DFT results

glassy InGaZnO4, Zn atom (bonded to 4 O; 2.34 Å from the defect) at an O vacancy holding one H (charge -1; as H on metal; the missing O was bonded to 1 In and 2 Ga; nearest metals Ga at 1.5 Å, Zn at 1.6 Å, Zn at 2.3 Å, Ga at 2.5 Å and Ga at 3.0 Å); LAK on r2SCAN geometries (remark: such values missed their lab check; a learned potential made the glass; metals trap two of the electrons, and in HSE06 such forms are almost never as stable as charge +1; the sign means little, as η is near 1); C_Q (e²qQ/h) of ⁶⁷Zn: 30.5 MHz